Computed values

We ran HSE06 (partly with r²SCAN force constants) + T-matrix and Boltzmann transport on Y_Zn in ZnO (zinc oxide) (q = +1, defect density 1×10²⁰ cm⁻³, without phonon-carrier scattering, orientational average) (remark: the same calculation in r2SCAN missed its lab check on dopants that give free carriers) and found that its lattice thermal conductivity at 300 K (with only the defect's mass change) is 51.8 W/(m K).
When the reaction Si2H6(g) + H* → SiH3* + SiH4(g) (exchange with a surface group; the molecule's Si atom gives one of its own H atoms to the leaving group, and takes the surface's) at a surface Si atom on H-covered Si(001)-2×1 (2.36 nm² cell) is calculated with transition-state theory on ωB97M-V//r²SCAN+rVV10 (remark: not checked against measurements), the log10 of the rate constant of crossing the barrier in s⁻¹ (from the adsorbed state, 800 °C) is 3.8 and the log10 of the rate constant of crossing the barrier in s⁻¹ (from the adsorbed state, 1000 °C) is 5.2.
When an O atom (bonded to 2 In and 1 Zn; 3.93 Å from the defect) at an O vacancy (charge 0; the missing O was bonded to 1 In and 3 Zn; nearest metals Zn at 1.6 Å, Zn at 1.8 Å, In at 1.9 Å, Zn at 3.1 Å and Zn at 3.2 Å) in indium zinc oxide (amorphous, 1 In per 3 Zn) is calculated with HSE06 on r²SCAN geometries (remark: such values missed their lab check; a learned potential made the glass; it may ionize in a larger cell), the quadrupole coupling C_Q of ¹⁷O is 4.27 MHz.
We ran r²SCAN-D4//ωB97X-D3(BJ) on the gas-phase dissociative electron attachment e⁻ + Rh(Me-amd)2 → Rh(Me-amd) + Me-amd⁻ (Me-amd: N,N'-dimethylacetamidinato) (remark: not checked against measurements; a ground state's spin is unsure) and found that its thermochemical threshold energy at 0 K is 2.55 eV.
We ran r2SCAN on B substituting for Si at the coincidence interface of C54 TiSi2(001) with Si-terminated 3C-SiC(111) (substituting on the most compressed Si site, one solute atom per 0.59 nm², matched at 3:7 surface cells, rotated by 10.7°, SiC strained by 1.6% and 1%, with a the shortest axis and c the longest) (remark: not checked against measurements; an idealized interface, with no sites tried inside the SiC; the solute relaxes over 1 Å off that site) and found that its segregation energy from a substitutional site in bulk TiSi2 (negative if bound) is -0.95 eV.
We ran DLPNO-CCSD(T)/CBS//B3LYP-D4 plus ωB97M-V/SMD solvation on the hydrolysis of the Si–C bond of Si(OSiH3)(OH)2-CH3 (a low-k organosilicate cluster model) in aqueous solution (3 further explicit waters, in pure water, a second alternative to the lowest path found, dissociative path) (remark: this method missed its lab check; rough, as a constrained structure stands in for a saddle) and found that its Gibbs energy barrier at 25 °C (largest rise from the reactants or any minimum reached first) is 219.6 kJ/mol.
We ran r²SCAN+rVV10 on MoCl5 adsorbed on a full inhibitor layer of butylphosphonic acid (bound by BuPO3H2 + OH* → PC4H10O3* + H2O; 4.5 per nm²), less one molecule per cell, on m-ZrO2(-111) hydroxylated with 4.5 bridging OH nm⁻² (slab cell with a surface area of 1.33 nm²) (remark: not checked against measurements; the reference layer relaxed to a lower form) and found that its molecular adsorption energy (negative if bound) is -0.69 eV.
When aniline adsorbed on hydroxylated monoclinic HfO2(-111), with 2.3 terminal OH, 2.3 bridging OH and 2.3 H2O per nm² (undissociated, 0.76 molecules/nm²) is calculated with RPA@PBEsol//r²SCAN+rVV10 (remark: not checked against measurements), the adsorption energy (negative if bound) is -1.17 eV.
When the gas-phase dissociative ionization e⁻ + SrF → Sr⁺ + F + 2 e⁻ is calculated with CCSD(T)//ωB97X-D3(BJ) (remark: not checked against measurements), the thermochemical threshold energy at 0 K is 11.13 eV.
We ran rev-vdW-DF2 on the MoO2Cl adsorbate on Mo(110) (remark: some starts fell apart, so it may be short-lived) and found that its shortest bond from adsorbate Mo to surface Mo is 2.47 Å, its shortest bond from adsorbate Cl to surface Mo is 2.59 Å, its shortest bond from adsorbate O to surface Mo is 2.12 Å, its Mo-Cl bond length within the adsorbate is 2.35 Å and its Mo-O bond length within the adsorbate is 2.16 Å.
We ran r2SCAN on off-center N on the Al site in Al1 Zr1 in Cmcm (remark: not checked against measurements; may depend on the cell's size) and found that its formation energy relative to that of N's most stable site (extreme Zr-rich limit, where a native defect costs no energy) is 1.06 eV, its formation energy relative to that of N's most stable site (extreme Al-rich limit, where a native defect costs no energy) is 2.40 eV and its formation energy relative to that of N's most stable site (chemical potentials midway between their two extremes) is 1.73 eV.
We ran rev-vdW-DF2//PBE0-D3(BJ) on the gas-phase reaction CH2CHOH → CH2CO + H2 (remark: not checked against measurements) and found that its reaction enthalpy at 298 K is 56.5 kJ/mol.
We ran r2SCAN on a near-interface Si dangling bond (Ge, O and Si back bonds) with extra H in HfO2/SiO2/Si0.5Ge0.5(001) (Si0.5Ge0.5 strained to Si) (0.4 Å into the Si0.5Ge0.5 from interface 4, lower (001) face of Si0.5Ge0.5 against SiO2) (remark: one site in one model; a lower structure may be missing; the same calculation in HSE06 missed its lab check) and found that its binding energy (positive if bound) relative to a free H atom (charge 0 before and after) is 3.65 eV, its binding energy (positive if bound) relative to a free H atom (Fermi level at the VBM of Si0.5Ge0.5) is 3.65 eV, its binding energy (positive if bound) relative to a free H atom (Fermi level at mid-gap of Si0.5Ge0.5) is 3.65 eV and its binding energy (positive if bound) relative to a free H atom (Fermi level at the CBM of Si0.5Ge0.5) is 3.54 eV.
When an O atom (bonded to 1 In, 1 Ga and 1 Zn at 1.79 to 2.15 Å) in low-density non-crystalline InGaZnO4 (mass density 5.24 g/cm³) (no defects, quench #6) is calculated with LAK on r²SCAN geometries (remark: such values missed their lab check; a learned potential made the glass), the quadrupole coupling C_Q of ¹⁷O is 3.63 MHz.
We ran HSE06 on O_P in InP (indium phosphide) (most favourable atomic arrangement for each defect charge) and found that its transition level above the valence band top at a hydrostatic volume change of -1.5% (+1/0) is 1.136 eV, its transition level above the valence band top at a hydrostatic volume change of +1.5% (+1/0) is 1.130 eV, its transition level above the valence band top at -2% biaxial strain in the (001) plane (+1/0) is 1.059 eV, its transition level above the valence band top at +2% biaxial strain in the (001) plane (+1/0) is 1.000 eV, its transition level above the valence band top at -1% strain under uniaxial stress along [110] (+1/0) is 1.082 eV and its transition level above the valence band top at +1% strain under uniaxial stress along [110] (+1/0) is 1.099 eV.
We ran scalar-relativistic ωB97M-V on an isolated Na⁰–Br⁰ atom pair (lowest state found, referenced to the free atoms) (remark: not checked against measurements) and found that its interaction energy (0.2 Å apart) is 7403.8 eV, its interaction energy (0.25 Å apart) is 4670.3 eV, its interaction energy (0.3 Å apart) is 3062.6 eV, its interaction energy (0.35 Å apart) is 2080.2 eV, its interaction energy (0.4 Å apart) is 1461.9 eV and its interaction energy (0.45 Å apart) is 1062.1 eV.
When Cl_C in 4H-silicon carbide in P63mc (h configuration on the C sublattice, M(q = +2) = 1 μ_B, M(q = +1) = 0 μ_B) is calculated with HSE06 (remark: the spin is unsure; such barriers missed their lab check, and real ones can be far lower), the classical capture barrier from the configuration-coordinate curves (hole capture at charge +1) is 1.47 eV and the Marcus capture barrier (hole capture at charge +1) is 2.27 eV.
When MoS2 (5 layers, AbA BcB CaC AbA BcB stacking order) (anion positions in capital letters, lowest atomic plane first) is calculated with r²SCAN+rVV10, the spacing between the facing atomic planes of layers 1 and 2 (from the bottom) is 3.101 Å, the spacing between the facing atomic planes of layers 2 and 3 (from the bottom) is 3.093 Å, the spacing between the facing atomic planes of layers 3 and 4 (from the bottom) is 3.093 Å and the spacing between the facing atomic planes of layers 4 and 5 (from the bottom) is 3.102 Å.
When MoO(NH)(ad) → Mo(NH)(ad) + O(ad) on β-Mo2N(001) (Mo/N-terminated) is calculated with harmonic transition-state theory on rev-vdW-DF2 (remark: this method missed its lab check on barriers; the program warned about an electronic state; the saddle has no imaginary mode on a rigid slab), the log10 of the backward rate constant in s⁻¹ (300 °C, per site at unit coverages) is 7.8.
We ran r2SCAN on Pd substituting for Ir at the (111) coherent twin boundary in Ir (iridium) in Fm-3m (remark: not checked against measurements) and found that its segregation energy (on the site nearest the fault plane, negative if bound) is -0.102 eV.
When 8-layer WS2 with AbA BcB CaC AbA BcB CaC AbA BcB stacking (anion positions in capital letters, lowest atomic plane first) is calculated with rev-vdW-DF2 with spin-orbit coupling (remark: not checked against measurements), the mean electrostatic potential at layer 8's atoms minus layer 7's (from the bottom) is -68.6 mV.
When the etch step (*Si)SiH3 + *Ge-H → *Si + *Ge + SiH4(g) (SiH4 leaving, with a neighbour's H; once the site has reacted with 2 H2) on (100) surface of Si0.5Ge0.5 in the 2×1 reconstruction with one H at each end of every dimer (initial-state bond distances at the Si site: 1.48, 1.48 and 1.49 Å to H, 2.35 Å to another Si, with the 2.35 Å bond breaking, surface cell of 1.22 nm²) is calculated with RPBE//r²SCAN+rVV10 (remark: r2SCAN+rVV10 missed its lab check on desorption; may include the relief of strain in an etched pit; one random arrangement of the alloy), the reaction energy (to the separated products) is 0.41 eV and the desorption energy of the gaseous product is -0.17 eV.
When the Si(SiCl3)Cl2 + Cl channel of gas-phase Si2Cl6 dissociation is calculated with CCSD(T)//ωB97X-D3(BJ) (remark: not checked against measurements), the bond dissociation energy at 0 K is 4.60 eV.
We ran r²SCAN-D4//ωB97X-D3(BJ) on the electron-impact fragmentation of Ni(PF3)3 gas into the positive ion Ni(PF3)2⁺ and the negative ion PF3⁻ (remark: not checked against measurements; the double hybrid and the other functionals disagree) and found that its thermochemical threshold energy at 0 K is 9.78 eV.